BaTe2O6 [Cmcm] was studied in PBE, where its formation energy equals -1.40 eV per atom.